First-principles data

TiAu2 (I4/mmm), Ge substituting for Ti, 1 in 9 by DFT (r2SCAN) → N(E) within ~0.4 eV of E_F 0.504 states/eV per atom, spin polarization near the Fermi level 36.68 %, M_tot per cell 4.304 μ_B, maximum atom-resolved spin moment 0.533 μ_B
BeSb2 (No. 15), point defect Se_Sb (site 2 of 5), 1 out of 32 by DFT (r2SCAN) → substitution energy E_sub 0.0 eV
HfPd2Si2 (No. 139), point defect Pd_Hf[0], periodic cell with 25 atoms by DFT (r2SCAN) → average outward displacement of the defect's nearest neighbors 0.014 Å, maximum host-atom displacement 0.105 Å
AlInN4SiZn (No. 82) by hybrid DFT (HSE06) → energy of mixing ΔE_mix (reference states: ZnAl2SiN4 and ZnIn2SiN4, both in space group I-42m) -5.061 meV per atom